hexagonal NaAlAsH (P6<sub>3</sub>mc, No. 186) (at 3 GPa) was studied in PET-MAD-S 1.6 (machine-learned potential) (remark: without LO-TO splitting), where its highest-frequency Γ mode without LO–TO splitting equals 1711 cm-1.

tetragonal Co<sub>5</sub>Al<sub>4</sub>Ge (P4/mmm, No. 123) (+1% uniaxial strain along [001]) was studied in r2SCAN (remark: doubtful: the run may have ended in a false, metastable or unconverged electronic or spin state; without LO-TO splitting), where its highest-frequency Γ mode without LO–TO splitting equals 364 cm-1.

ScBiS2 (C2/c) was studied in PBEsol (remark: without LO-TO splitting), where its highest-frequency Γ mode without LO–TO splitting equals 359 cm-1.

Within r2SCAN, monoclinic YK<sub>2</sub>BiSeS<sub>3</sub> (Pm, No. 6) (on the lattice of YTl2BiSeS3) (remark: without LO-TO splitting) is found to have a highest-frequency Γ mode without LO–TO splitting of 254 cm-1.

FeB-type HfSi was studied in r2SCAN (remark: without LO-TO splitting), where its highest-frequency Γ mode without LO–TO splitting equals 408 cm-1.

tetragonal InAsO<sub>4</sub> (I4<sub>1</sub>/a, No. 88) was studied in PBEsol (remark: without LO-TO splitting), where its highest-frequency Γ mode without LO–TO splitting equals 777 cm-1.

Within PET-OMat-S (machine-learned potential), orthorhombic HfIrPtAu (Pmmm, No. 47) (remark: without LO-TO splitting) is found to have a highest-frequency Γ mode without LO–TO splitting of 163 cm-1.

tetragonal Ta<sub>2</sub>Al (I4/mmm, No. 139) was studied in MACE-MPA-0 (machine-learned potential) (remark: without LO-TO splitting), where its highest-frequency Γ mode without LO–TO splitting equals 193 cm-1.